Simulation summary

r2SCAN+rVV10 gives Ba2SrIn2Sb4 (space group C2/m) a ρλ along the worst axis of 383 ×10⁻¹⁶ Ω m².
DFT-r2SCAN gives rhombohedral Ti4Co8Ga3Ge (space group R-3m) a shortest Co–Ge bond length of 2.50 Å, a shortest Ti–Co bond length of 2.50 Å and a shortest Co–Ga bond length of 2.51 Å.